Computed values

| formula | space group | theory | result | expt. |
|---|---|---|---|---|
| Lu2WO6 | #13 | r2SCAN+rVV10 | density 9.85 g/cm³; decomposition energy ΔEd (compound minus competing phases) -59 meV/atom; cohesive energy of the solid 7.19 eV per atom | - |
| HfCoP | #62 | r²SCAN | density 11.10 g/cm³; decomposition energy ΔEd (compound minus competing phases) -91 meV/atom; cohesive energy of the solid 5.92 eV per atom; density of states at the Fermi energy 0.10 per eV per atom | - |
| Ba16NiSc7Mo8O48 | #69 | r2SCAN+U | density 6.22 g/cm³; decomposition energy ΔEd (compound minus competing phases) 1 meV/atom | - |
| SrMg6Zn2 | #123 | r2SCAN+rVV10 | density 2.90 g/cm³; decomposition energy ΔEd (compound minus competing phases) 3 meV/atom; cohesive energy of the solid 1.90 eV per atom; density of states at the Fermi energy 0.45 per eV per atom | - |
| ScIn(BO3)2 | #148 | r²SCAN | density 4.49 g/cm³; decomposition energy ΔEd (compound minus competing phases) -3 meV/atom; cohesive energy of the solid 6.37 eV per atom | - |
| Na3ErV2O8 | #14 | r²SCAN | density 4.10 g/cm³; decomposition energy ΔEd (compound minus competing phases) -9 meV/atom | - |
| ReSbO6 | #123 | r²SCAN | density 6.14 g/cm³; cohesive energy of the solid 4.85 eV per atom | - |
| In3O4 | #227 | r²SCAN | density 6.82 g/cm³; decomposition energy ΔEd (compound minus competing phases) 116 meV/atom; cohesive energy of the solid 4.28 eV per atom; density of states at the Fermi energy 0.19 per eV per atom | - |
| CaMg3O4 | #65 | r²SCAN | density 3.51 g/cm³; decomposition energy ΔEd (compound minus competing phases) 97 meV/atom; cohesive energy of the solid 5.26 eV per atom | - |
| V47WN24 | #8 | r²SCAN | density 6.48 g/cm³; decomposition energy ΔEd (compound minus competing phases) 11 meV/atom; cohesive energy of the solid 5.83 eV per atom; density of states at the Fermi energy 0.53 per eV per atom | - |
| strontium peroxide | #139 | r²SCAN | density 4.76 g/cm³; cohesive energy of the solid 4.58 eV per atom | density 4.78 g/cm³ (tetragonal, 298 K) |
| TaVO4 | I41md | r2SCAN+U | density 7.38 g/cm³; decomposition energy ΔEd (compound minus competing phases) -46 meV/atom | - |
| CaZrNi2As2 | #164 | r2SCAN+rVV10 | density 6.37 g/cm³; decomposition energy ΔEd (compound minus competing phases) -13 meV/atom; cohesive energy of the solid 5.00 eV per atom; density of states at the Fermi energy 0.37 per eV per atom | - |
| Zr2CS MAX phase | P63/mmc | r²SCAN | density 6.06 g/cm³; decomposition energy ΔEd (compound minus competing phases) -55 meV/atom; cohesive energy of the solid 7.04 eV per atom; density of states at the Fermi energy 0.17 per eV per atom | density 6.2 g/cm³ (theoretical density from lattice parameters) |
| Bi16Sn15WO56 | #2 | r²SCAN | density 8.48 g/cm³; decomposition energy ΔEd (compound minus competing phases) 37 meV/atom; cohesive energy of the solid 4.49 eV per atom | - |
| diruthenium phosphide | #62 | r²SCAN | density 9.82 g/cm³; decomposition energy ΔEd (compound minus competing phases) 20 meV/atom; cohesive energy of the solid 5.76 eV per atom; density of states at the Fermi energy 0.68 per eV per atom | density 9.855 g/cm³ (x-ray) |